Calculated properties

crystal  symmetry  system  functional  remark  result
In on Hf's site near the interface of amorphous HfO2 on amorphous In3GaZn2O8  -  0.7 Å into the amorphous HfO2 from interface 2, at a site bonded to 8 O, Fermi level at the VBM of amorphous In3GaZn2O8, against tetragonal In and hcp Hf  r2SCAN  one site in one model; not checked against measurements  E^f (q = 0) 7.64 eV; E^f (q = -1) 7.91 eV
4H-SiC  -  carbon-site sulfur neighboring silicon-site boron (SC–BSi), 4H polytype, charge 0, spin 1/2, on the hexagonal site of C and the hexagonal site of Si, about Cs symmetry, nucleus: B with 3 C at 1.69 Å and 1 S at 2.09 Å, part of the defect, 3.61 Å from the atom with the most spin  HSE06  the cell is far too small for this state; sensitive to the k-mesh; in a test radical the isotropic part was over 25% off the all-electron value  a$_{iso}$(¹¹B) 0.15 MHz; ¹¹B anisotropic hyperfine constant b (A∥ = a + 2b) 0.13 MHz
amorphous In-Zn oxide (In:Zn = 1:5)  -  O atom (neighbours Zn at 1.97 Å (which has 4 O), Zn at 2.01 Å (4 O), Zn at 2.01 Å (4 O), Zn at 2.10 Å (4 O); 2.02 Å from the defect) at an O vacancy (charge +2; the missing O was bonded to 4 Zn; nearest metals Zn at 1.9 Å, Zn at 2.0 Å, Zn at 2.1 Å, Zn at 2.9 Å and Zn at 3.3 Å)  r2SCAN with half a core hole  such values missed their lab check; a learned potential made the glass  O K-edge XANES onset shift (same atom, with defect minus without) 0.50 eV; shift in the center of gravity of the O K-edge absorption relative to the same atom without the defect -0.17 eV
Ga vacancy near the interface of an Al$_2$SiO$_5$ layer on a GaN(0001) substrate  -  GaN (000$\bar{1}$) N-face against Al$_2$SiO$_5$, interface 2, 1.5 Å into GaN, site bonded to 4 N  TASK  one site in one model; the defect moves or rebonds away from this site; includes a wider rearrangement of the stack; not converged with the cell's size; the same calculation in HSE06 missed its lab check  U_eff (q = +3) 1.02 eV; U_eff (q = +2) 0.43 eV
amorphous ternary oxide containing indium and gallium in a mole ratio of 1 to 2  -  O atom (of a hydroxyl; neighbours Ga at 1.92 Å (which has 4 O), In at 2.13 Å (6 O); H at 0.976 Å; 0.98 Å from the defect) at interstitial H (charge +1; as a hydroxyl; nearest metals Ga at 2.5 Å, In at 2.6 Å, Ga at 2.7 Å, Ga at 2.8 Å and In at 3.2 Å)  r2SCAN with a full core hole  such values missed their lab check; a learned potential made the glass  O K-edge XANES onset shift (same atom, with defect minus without) 2.31 eV; shift in the center of gravity of the O K-edge absorption relative to the same atom without the defect 1.06 eV
the gas-phase protolysis ScBr3 + CH3SH → Sc(CH3S)Br2 + HBr  -  -  collision-limit rate theory on CCSD(T)//ωB97X-D3(BJ)  the same calculation in ωB97M-V missed its lab check on rates; no saddle was found, and the real rate may be far lower  upper bound on log10(k$_∞$/cm³ molecule⁻¹ s⁻¹) at 100 °C -19.8; upper bound on log10(k$_∞$/cm³ molecule⁻¹ s⁻¹) at 200 °C -17.7; upper bound on log10(k$_∞$/cm³ molecule⁻¹ s⁻¹) at 300 °C -16.3; upper bound on log10(k$_∞$/cm³ molecule⁻¹ s⁻¹) at 400 °C -15.3
P_Si–H complex near the interface between SiO$_2$ and the polar faces of 4H-SiC  -  at a depth of 0.8 Å in 4H-SiC, measured from interface 1 between its Si face (0001) and SiO$_2$  HSE06  one site in one model  total spin moment in charge state +2 0.00 μB
amorphous oxide with a metal composition of In:Ga:Zn = 2:3:1  -  O atom (bonded to 3 In and 1 Ga; 2.53 Å from the defect) at an O vacancy with one H 5.5 Å away (charge +1; as H on metal; the missing O was bonded to 1 In and 2 Ga; the metals nearest to the vacant site are Ga at 1.8 Å, Ga at 2.1 Å, In at 2.3 Å, Ga at 2.8 Å and Ga at 3.3 Å)  r2SCAN  such values missed their lab check; a learned potential made the glass  ¹⁷O C_Q 2.74 MHz; asymmetry η$_Q$ of the quadrupole coupling tensor 0.41
reaction NiCp2* → Ni(Cp)* + (Cp)* on Ni/Si-terminated NiSi(111) precovered with 5.2 Cl per nm²  -  slab area 1.54 × 10⁻¹⁴ cm² per cell  harmonic transition-state theory on RPBE//rev-vdW-DF2  the layer rearranges into a higher form than its reference, and a lower one may exist; the search may have missed a lower arrangement of the layer; any barrier to entering the layer is left out; DFT didn't follow the whole path; may be too fast, as any rise to the separated fragments isn't counted  log10 of the reactive sticking coefficient at 300 °C, neglecting site blocking by the layer -31.8
gaseous RhO(OH)  -  name: hydroxooxorhodium  G0W0@ωB97X-D3(BJ)//ωB97X-D3(BJ)  not checked against measurements  binding energy of occupied level 1 counted down from the HOMO, degenerate levels counted once 9.5 eV; binding energy of occupied level 2 counted down from the HOMO, degenerate levels counted once 10.0 eV; binding energy of occupied level 3 counted down from the HOMO, degenerate levels counted once 10.1 eV; binding energy of occupied level 4 counted down from the HOMO, degenerate levels counted once 10.7 eV; binding energy of occupied level 5 counted down from the HOMO, degenerate levels counted once 11.1 eV; binding energy of occupied level 6 counted down from the HOMO, degenerate levels counted once 11.8 eV
wurtzite AlN  P63mc  Y on Al's site next to interstitial N, charge 0, spin 1/2, about Cs symmetry, nucleus: Al with 4 N at 1.85 to 1.90 Å, 4.41 Å from the atom with the most spin, mean of 2 alike  DD-PBE0 on HSE06 geometries  -  e²qQ/h of ²⁷Al 2.77 MHz; local spin population from Voronoi analysis 0.001 electrons
carbon substituted for oxygen near the interface of amorphous Al$_2$O$_3$ with the (001) face of bixbyite In$_2$O$_3$  -  0.4 Å into the a-Al$_2$O$_3$ from interface 1  r2SCAN  one site in one model; one charge is only metastable; includes a wider rearrangement of the stack; the same calculation in HSE06 missed its lab check  E(+4/+3) − E$_V$ in bixbyite In$_2$O$_3$ 2.42 eV; E(+4/-2) − E$_V$ in bixbyite In$_2$O$_3$ 2.04 eV; E(+3/+2) − E$_V$ in bixbyite In$_2$O$_3$ 1.97 eV; E(+2/+1) − E$_V$ in bixbyite In$_2$O$_3$ 1.92 eV; E(+1/0) − E$_V$ in bixbyite In$_2$O$_3$ 2.64 eV
MgZnO$_2$  Pmc2$_1$  zinc-site bismuth (BiZn), alloy with an ordered atomic arrangement  HSE06  -  emission FWHM at 300 K for electron capture in charge state +2 0.60 eV
dissociation of adsorbed SiF$_3$N(CH$_3$)$_2$ into adsorbed N(CH$_3$)$_2$ and SiF$_3$ on the Si-terminated Mo$_5$Si$_3$(110) surface  -  -  RPBE//rev-vdW-DF2  not checked against measurements  ΔE$_{rxn}$ (species adsorbed separately) -0.44 eV
the reaction CH3C* → CH3* + C* on Mo/Si-terminated tetragonal MoSi2(110)  -  -  harmonic transition-state theory on RPBE//rev-vdW-DF2  -  log10 k$_{fwd}$ (s⁻¹) at 200 °C -8.2; log10 k$_{fwd}$ (s⁻¹) at 300 °C -4.5; log10 k$_{fwd}$ (s⁻¹) at 400 °C -2.0; log10 of the reverse rate constant in s⁻¹ at 300 °C, per site at unit coverages 5.1
solid Cr(C12H13)2 (C12H13 has SMILES Cc1cc2c(C)ccc(C)[c-]2c1)  -  molecular crystal, SG P21/c, 6 f.u./primitive cell  rev-vdW-DF2  -  ρ 1.308 g cm⁻³; unique-axis cell parameter 9.661 angstrom
the aqueous conversion of [Cu(C6H5O3)(H2O)4]⁺ (octahedral, doublet, ligand bound by 1 carbonyl O and 1 phenolic O) to [Cu(C6H5O3)(H2O)3]⁺ (square pyramidal, doublet, ligand bound by 1 carbonyl O and 1 phenolic O)  -  balanced by liquid water; ligand, in any protonation state: maltolate  PBE0-D3(BJ)/SMD//B3LYP-D4 with no outer waters  not checked against measurements  standard Gibbs energy change at 25 °C -6.4 kJ mol⁻¹
F2 adsorbed on aminated monoclinic HfO2(001), with 3.8 bridging NH2 and 3.8 bridging OH per nm²  -  coverage 0.95 per nm², intact  r2SCAN+rVV10  the surface is metastable, as it has a lower form; at best metastable, as a reacted form is lower in r2SCAN+rVV10  sum of the net atomic Bader charges over the adsorbate -0.28 e; adsorption-induced change in vacuum level, ΔE$_{vac}$ 0.91 eV
amorphous In-Ga-Zn oxide (In:Ga:Zn = 5:1:3)  -  O atom (bonded to 3 In and 1 Zn; 3.00 Å from the defect) at two interstitial H from a split H2 (charge 0; as one H on metal and a hydroxyl; the metals nearest to either H are Zn at 1.7 Å, Zn at 2.0 Å, In at 2.5 Å, In at 2.6 Å and In at 2.6 Å)  r2SCAN  such values missed their lab check; a learned potential made the glass  ¹⁷O C_Q 2.25 MHz; asymmetry η$_Q$ of the quadrupole coupling tensor 0.30
gaseous HfO(OH)  -  name: hydroxooxohafnium  G0W0@ωB97X-D3(BJ)//ωB97X-D3(BJ)  not checked against measurements  binding energy of occupied level 7 counted down from the HOMO, degenerate levels counted once 25.9 eV; binding energy of occupied level 8 counted down from the HOMO, degenerate levels counted once 30.3 eV
six-coordinated surface site of GaF$_3$(01$\bar{1}$2)  -  ligand transfer F* + Hacac → acac* + HF, which hands acac to a top Ga atom (originally bonded to 6 F), periodic surface cell, 2.01 nm² in area  r2SCAN+rVV10  -  ΔZPE_ads (before reaction) 0.04 eV; ΔZPE of reaction (separated reactants → separated products) -0.09 eV
4H-SiC (P63mc) doped with 3.8×10²⁰ cm⁻³ Al (0.781% of the C sublattice)  -  ordered array of neutral impurities on quasi-cubic (k) sites, 4 nearest-neighbor Si, pure host's r2SCAN lattice, local symmetry 3m, spin-orbit coupling neglected  r2SCAN  not checked against measurements; another form is close in energy, and other methods may prefer it  calculated average majority-spin in-gap impurity band energy relative to the VBM 0.89 eV; calculated lower edge of the majority-spin in-gap impurity band relative to the VBM 0.66 eV; calculated top of the majority-spin in-gap impurity band relative to the VBM 1.07 eV; electron filling of the in-gap majority-spin dopant band 100 %; Al character of the majority-spin in-gap impurity band 20 %; fraction of the majority-spin in-gap impurity band localized on the nearest neighbors of Al 29 %
adsorbate-free (111) surface of CoSi$_2$ with Si/Co/Si as its top three atomic layers  -  surface Si atom (bonded to 3 Co and 3 Si, and to Cl of the adsorbate; 0.1 Å below the adsorbate-free surface's top heavy atom; one of 2 alike) beside reacted NbCl5 (split into Cl3Nb (on Co and Si) and 2 × Cl (on Si)), coverage 0.91 × 10¹⁴ cm⁻²  RPBE ΔSCF on r2SCAN+rVV10 geometries  its lab check passed, but had no case like this; other products may be lower  E$_B$(Si 2p3/2) (E$_F$ = 0, calibrated to one experimental line) 99.79 eV; ΔBE(Si 2p3/2) vs. the substrate peak 0.29 eV
diamond cubic Si  -  carbon interstitial defect (C$_{\mathrm{i}}$), total magnetization (μB): 1 for q = +1, 0 for q = 0  DD-r2SCAN + one-dimensional multiphonon theory with HSE06 coupling  other routes probably dominate; such values missed their lab check badly, and real capture can be far faster  direct MPE electron capture cross section at 300 K (initial charge +1) 1e-23 cm²